Computed values

Q: What does r²SCAN+D4 give for Ba2CaSiO5 (P-42m, no. 111)?
A: The highest Gamma-point phonon wavenumber of the calculated cell is 885.9 cm-1.

Task: estimate the PBEsol+D3 result for RbKTe (P4/nmm, no. 129).
Answer: mean atomic volume 42.2 Å³ per atom

Q: What does vdW-DF2 give for ordered Sc0.75Al0.25N (C2/m, no. 12)?
A: The mean atomic volume is 11.3 Å³ per atom.

Q: What does TM give for BaMgPt2In (I-4m2, no. 119)?
A: The mean atomic volume is 22.9 Å³ per atom.

Q: What does GGA-PBEsol give for MgZrIrIn (F-43m, no. 216) (remark: without LO-TO splitting)?
A: The maximum zone-center phonon frequency (no LO-TO splitting) is 295 cm-1.

Task: estimate the DFT-LDA result for AlInSbBi (Pmm2, no. 25) (-2.4% biaxial strain in the (010) plane).
Answer: mean atomic volume 31.7 Å³ per atom

Task: estimate the r2SCAN meta-GGA result for VMoSiGe3 (Cm, no. 8).
Answer: average nearest-neighbor distance around Si (CN = 10) 2.653 Å and average nearest-neighbor distance around Ge (CN = 10) 2.688 Å

Q: What does vdW-DF3-opt1 give for In3Ga2Al2As7 (I-4m2)?
A: The enthalpy of formation is -0.30 eV per atom.